Calculations on a defect pair of Sr incorporated on the Hf sublattice and C incorporated on the O sublattice in ferroelectric orthorhombic hafnium dioxide (charge -2, at a 4-fold site of O, C1 symmetry, local vibrational mode: the only one, an asymmetric Hf-C-Hf stretch) with PBEsol at r2SCAN's lattice (remark: its lab check passed, but had no case like this) yield a harmonic frequency of 873 cm⁻¹.
Calculations on the band of the bend of OH bonded to two Zn (one mode per cell) at the reacting site after the step O-H* + TiCl4 → O-TiCl3* + HCl on amorphous InGaZnO4 with 6.9 OH per nm² (1.2 nm² cell) with PBEsol (remark: such values missed their lab check in r2SCAN+rVV10; one small patch, and a learned potential made the glass; the product may have lower forms) yield a harmonic vibrational frequency of 785 cm⁻¹.
With rev-vdW-DF2, we obtain for the band of the bend of CH bonded to two C and Ru (mixed with the C-C stretch of CH bonded to two C and Ru; the 3rd highest in wavenumber of 5 such; 2 modes per cell) at the reacting site before the step O-Ru(C5H5)* + HCOOH → O-Ru(O2CH)* + CpH (earlier: RuCp2 binds at O-H and loses Cp as CpH) on (101) surface of α-cristobalite SiO2 with 4.9 Q³ silanols/nm² (1.6 nm² cell) (remark: such values missed their lab check in r2SCAN+rVV10) an intensity-weighted ⟨ν̃_harm⟩ of 1027 cm⁻¹.
Calculations on a defect pair of F in an interstitial position and a substitutional Si atom in diamond-cubic germanium (at the measured lattice, charge +1, C1 symmetry, local vibrational mode: the highest of 4, shared by the defect's Si and F) with RPBE yield an ω_harm (64-site cell, 1 k-point) of 601 cm⁻¹.
Calculations on Mg on In's site next to interstitial H in zinc-blende InP (F-43m) (charge 0, C3v symmetry, local vibrational mode: the 2nd highest of 8, shared by the defect's H and Mg, 2-fold degenerate) with PBEsol at r2SCAN's lattice (remark: the cell may be too small) yield an ω_harm (64-site cell, 1 k-point) of 446 cm⁻¹.
With HSE06 at r2SCAN's lattice, we obtain for a defect pair of Ge incorporated on the Al sublattice and Be incorporated on the Al sublattice in wurtzite aluminium nitride (#186) (charge +1, C1 symmetry, local vibrational mode: the only one, in a phonon gap) (remark: its lab check passed, but had no case like this) a harmonic frequency of 597 cm⁻¹.
Calculations on the band of the antisymmetric Mo-Cl stretch of Cl bonded to Ir and Mo (one mode per cell) at the reacting site after the step MoOCl4 → MoOCl3* + Cl* on bare Ir(111) (1.0 nm² cell) with rev-vdW-DF2 (remark: such values missed their lab check in r2SCAN+rVV10; the product may have lower forms) yield a harmonic vibrational frequency of 304 cm⁻¹.
Calculations on the band of the bend of CH bonded to two C and Hf (mixed with the C-C stretch of CH bonded to two C and Hf; the 2nd highest in wavenumber of 6 such; 3 modes per cell) at the reacting site after the step Si-H* + Hf(MeCp)2Me(OMe) → Si-Hf(MeCp)2(OMe)* + CH4 on hydrogen-terminated silicon (100)-(2×1) with one hydrogen atom at each end of every dimer (1.2 nm² cell) with PBEsol (remark: the product may have lower forms) yield an intensity-weighted ⟨ν̃_harm⟩ of 1208 cm⁻¹.
Calculations on the band of the symmetric Ru-Al stretch of Al bonded to three Ru (one mode per cell) at the reacting site after the step AlMe2* → AlMe* + Me* (earlier: AlMe3 monomer dissociates at its bond to Me) on pristine Ru(0001) (1.0 nm² cell) with PBEsol (remark: such values missed their lab check in r2SCAN+rVV10; one Me had left the Al atom beforehand, which the equation doesn't show; the product may have lower forms) yield a harmonic vibrational frequency of 336 cm⁻¹.
Calculations on the band of the skeletal bend at N bonded to two C and two Mo (mixed with the rock of CH3 bonded to N; symmetric Mo-N stretch of N bonded to two C and two Mo; one mode per cell) at the reacting site before the step NMe2* → NMe* + CH3* (earlier: NMe2 is adsorbed alone) on pristine Mo(110) (1.1 nm² cell) with r2SCAN+rVV10 (remark: such values missed their lab check in r2SCAN+rVV10) yield a harmonic vibrational frequency of 514 cm⁻¹ and a harmonic wavenumber with deuterium substituted for hydrogen of 439 cm⁻¹.
Calculations on the band of the up-and-down vibration of H bonded to three Rh (one mode per cell) at the reacting site before the step NMe2* + H* → HNMe2 (earlier: HNMe2 dissociates at a bond to H) on pristine Rh(111) (1.0 nm² cell) with r2SCAN+rVV10 (remark: such values missed their lab check in r2SCAN+rVV10) yield a harmonic vibrational frequency of 1129 cm⁻¹ and a harmonic wavenumber with deuterium substituted for hydrogen of 799 cm⁻¹.
With HSE06 at r2SCAN's lattice, we obtain for a defect pair of F incorporated on the O sublattice and C incorporated on the Al sublattice in alpha-aluminium oxide (charge +3, C1 symmetry, local vibrational mode: the highest of 3) (remark: its lab check passed, but had no case like this) a harmonic frequency of 1446 cm⁻¹.
Calculations on the band of the Si-N stretch of NH2 bonded to Hf and Si (4 modes per cell) at the reacting site after the step N-HfCl3* + N2H4 → N-HfCl2(NHNH2)* + HCl (earlier: HfCl4 binds at N-H and loses Cl as HCl) on β-Si3N4(0001) with 6.0 NH2/nm² and 6.0 NH/nm² (1.5 nm² cell) with r2SCAN+rVV10 (remark: such values missed their lab check in r2SCAN+rVV10; the product may have lower forms) yield an intensity-weighted ⟨ν̃_harm⟩ of 803 cm⁻¹ and a harmonic wavenumber with deuterium substituted for hydrogen of 788 cm⁻¹.
Calculations on O on As's site next to Si on As's site in zinc-blende GaAs (F-43m) (charge 0, Cs symmetry, local vibrational mode: the 5th highest of 6, mainly a stretch of Ga-Si) with r2SCAN yield a harmonic frequency of 351 cm⁻¹ and an ω_harm (defect ²⁸Si → ³⁰Si) of 343 cm⁻¹.
Calculations on a defect pair of Mg incorporated on the Ga sublattice and Fe incorporated on the Ga sublattice in wurtzite gallium mononitride (#186) (charge -1, Cs symmetry, local vibrational mode: the highest of 3, in a phonon gap) with PBEsol at r2SCAN's lattice (remark: its lab check passed, but had no case like this) yield a harmonic frequency of 362 cm⁻¹.